interstitial O solute atom at the Σ27 asymmetric grain boundary of bcc Mo, (1 4̄ 1)/(1̄1 4̄ 5), 35.4°, MLFF-screened site, rank 36 out of 87 counting from the most stable, areal solute concentration 0.79 atoms/nm² by r2SCAN -> minimum O-Mo distance 1.92 Å, oxygen solute charge by Bader partitioning -1.21 e, V_Voronoi(O solute) 13.0 Å3
AlI₄* dissociation to AlI₃* + I* on the Al₃Sc(111) surface exposing both Al and Sc by RPBE//rev-vdW-DF2 (remark: this method puts whole depositions too far uphill) -> reaction energy at infinite separation of the adsorbed species -0.82 eV
antipolar orthorhombic (Pbca) HfO₂ with Si on 6.25% of cation sites and uncompensated O vacancies on 1.56% of O sites, fully relaxed Hf₃₀Si₂O₆₃ supercell, one special quasi-random structure by r2SCAN+rVV10 (remark: not checked against measurements) -> energy referenced to the polar Pca21 structure 4.6 meV per formula unit
gaseous AuMe3(CO) by PBE0-D3(BJ) -> electric dipole moment 1.13 D, ε_HOMO -6.80 eV, calculated ΔE_HOMO-LUMO 4.88 eV, zero point energy 308.3 kJ mol⁻¹, standard molar entropy S°_m(298 K) 411 J/(mol K), harmonic wavenumber of the strongest infrared band 2217 cm-1
the reaction WO2Cl2* + Si* → WO2Cl* + SiCl* on Si-terminated tetragonal WSi2(112) by optB88-vdW//rev-vdW-DF2 (remark: this method puts whole depositions too far uphill) -> reaction energy at infinite separation of the adsorbed species -0.26 eV
amorphous In-Ga-Zn oxide (In:Ga:Zn = 10:1:1), In atom (bonded to 5 O; 3.65 Å from the defect) at an O vacancy holding one H (charge -1; as H on metal; the missing O was bonded to 3 In; nearest metals In at 2.1 Å, In at 2.1 Å, In at 3.1 Å, In at 3.6 Å and Ga at 3.7 Å) by r2SCAN (remark: not checked against measurements; a learned potential made the glass; it may ionize in a larger cell; metals trap two of the electrons, and in HSE06 such forms are almost never as stable as charge +1; includes a lasting rearrangement of the glass; without the cell's charged background, about 0.2 eV higher per unit of positive charge; with the core hole its sign may differ) -> initial-state contribution to the In 1s binding energy shift from the average over In atoms in the defect-free film 0.09 eV, defect-induced initial-state shift in the In 1s binding energy of the same atom 0.02 eV
N₂H₄ on α-cristobalite SiO₂(101) with 2.4 trimethylsiloxy and 2.4 OH groups per nm², adsorbed without dissociation, 0.61/nm² by r2SCAN+rVV10 (remark: one of several forms of this termination) -> adsorbate net charge from Bader analysis 0.07 e, vacuum-level change caused by the adsorbate -0.03 eV
gas-phase dissociation Rh(NH2)(chd) → Rh(chd) + NH2, chd: 1,3-cyclohexadiene by ωB97M-V//ωB97X-D3(BJ) (remark: not checked against measurements) -> bond cleavage energy at 0 K 3.40 eV
the reaction CHCHCH* → CHCCH* + H* on Si-terminated hexagonal MoSi2(10-11) by r2SCAN+rVV10//rev-vdW-DF2 (remark: not checked against measurements) -> reaction energy at infinite separation of the adsorbed species 0.12 eV
H interstitial in 4:1:1 (In:Ga:Zn) amorphous In-Ga-Zn oxide, sample-averaged, EF = CBM, ½H₂ reference by HISS (remark: a learned potential made the glass; the activation energy is too high, to judge by measurements) -> E_f + Em (lowest formation energy, long-range migration barrier), q = +1 0.36 eV
monoclinic IGZO (P2/m, no. 10), H in an interstitial position paired with N incorporated on the O sublattice, Ga and Zn ordered in rows, charge 0, Cs symmetry, atom: the defect's N, with 1 H, 2 Ga and 1 Zn as neighbours by r2SCAN -> highest local vibrational mode (LVM) frequency with only this atom allowed to move 946 cm-1, single-atom vibrational frequency along the axis of intermediate stiffness with all other atoms frozen 668 cm-1, Einstein-oscillator wavenumber ν̃_E for one atom vibrating along its axis of smallest force constant in an otherwise rigid lattice 579 cm-1
gas-phase reaction Pd(iPr-fmd)2 → Pd(iPr-fmd) + iPr-fmd, iPr-fmd: N,N'-diisopropylformamidinato by PBE0-D3(BJ) (remark: not checked against measurements) -> bond strength as the dissociation enthalpy at T = 298 K 320.1 kJ mol⁻¹, reaction entropy ΔSr (298 K, 1 bar) 242 J/(mol K)
gaseous SnCl(NH2)3, name: triamidochlorotin by ωB97M-V//ωB97X-D3(BJ) -> proportion of N 2p character in the vertically ionised molecular orbital 84 %, proportion of Cl 3p character in the vertically ionised molecular orbital 10 %, √⟨r²⟩ of the orbital emptied upon vertical ionization 1.6 Å
amorphous indium gallium oxide with an atomic In:Ga ratio of 3:1, In atom (bonded to 5 O at 2.07 to 2.29 Å), defect-free quenched configuration #4 by LAK on r2SCAN geometries (remark: such values missed their lab check, which had only other elements; a learned potential made the glass) -> nuclear quadrupole interaction constant C_Q(¹¹⁵In) 135 MHz
reaction RuO(EtCp)* → Ru(EtCp)* + O* on Ru(0001) by harmonic transition-state theory on r2SCAN+rVV10//rev-vdW-DF2 (remark: the same calculation in rev-vdW-DF2 missed its lab check on barriers) -> log10 kf(200 °C) in s⁻¹ 11.4, log10 kf(300 °C) in s⁻¹ 11.7, log10 kf(400 °C) in s⁻¹ 11.8, log10 of the site-normalized backward rate constant in s⁻¹ at unit coverages, 300 °C 5.0
amorphous phase of In-Ga-Zn-O with 2:1:1 cation stoichiometry, Zn atom (bonded to 4 O and 1 H; to 4 O without the defect; 1.87 Å from the defect) at interstitial H (charge -1; as H on metal; nearest metals In at 1.8 Å, Zn at 1.9 Å, Zn at 1.9 Å, Zn at 2.3 Å and Ga at 3.2 Å) by r2SCAN (remark: such values missed their lab check; a learned potential made the glass; usually not the lowest form at this charge) -> zinc-67 quadrupolar coupling C_Q 20.9 MHz, electric field gradient asymmetry parameter 0.47